According to r2SCAN on HSE06 geometries, a substitutional calcium impurity at the hafnium site next to a missing oxygen atom in baddeleyite-type HfO₂ (charge -1, spin 1/2, on the O site with 3 Hf at a mean 2.08 Å, about C1 symmetry, nucleus: O with 4 Hf at 2.08 to 2.25 Å, 4.92 Å from the atom with the most spin) has a net spin on the atom (in its Voronoi cell) of 0.010 electrons.
According to HSE, a substitutional gallium impurity at the zirconium site next to a substitutional titanium impurity at the zirconium site in monoclinic ZrO₂ (charge 0, spin 1/2, about C1 symmetry, nucleus: Zr with 7 O at 2.05 to 2.23 Å, 2.15 Å from the atom with the most spin) (remark: a lower, rearranged state exists) has a net spin on the atom (in its Voronoi cell) of -0.015 electrons, a net s spin on the atom (in its PAW sphere) of -0.003 electrons, a net p spin on the atom (in its PAW sphere) of -0.001 electrons and a net d spin on the atom (in its PAW sphere) of -0.012 electrons.
According to r2SCAN on HSE06 geometries, a substitutional tantalum impurity at the hafnium site next to a missing oxygen atom in HfZrO₄ in Pc, No. 7 (polar orthorhombic phase, Hf and Zr in alternate (001) planes, charge -2, spin 1/2, on the O site with 1 Hf and 2 Zr at a mean 2.11 Å, about C1 symmetry, nucleus: Zr with 6 O at 2.03 to 2.31 Å, 3.06 Å from the atom with the most spin) has a net spin on the atom (in its Voronoi cell) of 0.078 electrons.
At the PBEsol on HSE06 geometries level, a substitutional boron impurity at the silicon site next to a substitutional zirconium impurity at the silicon site in quartz (SiO₂) in P3₂21, No. 154 (charge 0, spin 1/2, about C1 symmetry, nucleus: Si with 4 O at 1.60 to 1.64 Å, 3.01 Å from the atom with the most spin) shows a net spin on the atom (in its Voronoi cell) of 0.002 electrons.
At the PBEsol on HSE06 geometries level, a substitutional zirconium impurity at the aluminum site next to a missing nitrogen atom in wurtzite AlN in P6₃mc, No. 186 (charge 0, spin 1, about Cs symmetry, nucleus: Al with 4 N at 1.88 to 1.90 Å, 3.31 Å from the atom with the most spin, mean of 2 alike) shows a net spin on the atom (in its Voronoi cell) of 0.004 electrons.
According to HSE, substitutional gold next to the vanadium interstitial in Si-I (charge +1, spin 1/2, about C2v symmetry, nucleus: Si with 3 Si at 2.35 to 2.39 Å, 1 V at 2.43 Å and 1 Au at 2.46 Å, 2.43 Å from the atom with the most spin, mean of 2 alike) (remark: the ground state is unsure; may be spin-contaminated) has a net spin on the atom (in its Voronoi cell) of -0.146 electrons, a net s spin on the atom (in its PAW sphere) of -0.011 electrons, a net p spin on the atom (in its PAW sphere) of -0.069 electrons and a net d spin on the atom (in its PAW sphere) of 0.005 electrons.
According to HSE, substitutional silicon next to interstitial carbon in C in Fd-3m, No. 227 (charge +1, spin 1/2, about Cs symmetry, nucleus: Si with 4 C at 1.74 to 1.78 Å, part of the defect, 2.33 Å from the atom with the most spin) has a net spin on the atom (in its Voronoi cell) of 0.030 electrons, a net p spin on the atom (in its PAW sphere) of -0.006 electrons and a net d spin on the atom (in its PAW sphere) of 0.024 electrons.
According to r2SCAN on HSE06 geometries, a substitutional carbon impurity at the boron site next to a substitutional sulfur impurity at the nitrogen site in c-BN (charge +1, spin 1/2, about C3v symmetry, nucleus: N with 4 B at 1.53 to 1.58 Å, 4.39 Å from the atom with the most spin, mean of 3 alike) has a net spin on the atom (in its Voronoi cell) of 0.010 electrons.